First-principles data

## baddeleyite (ZrO₂), Nb_Zr-Y_Zr pair, charge -1, spin 1/2, about C1 symmetry, nucleus: Zr with 7 O at 2.05 to 2.28 Å, 3.42 Å from the atom with the most spin
DD-PBE0 on HSE06 geometries results
remark: hardly checked against measurements for such a metal; the isotropic part lacks core polarization
axial ⁹¹Zr hyperfine coupling b (A∥ = a + 2b): -0.52 MHz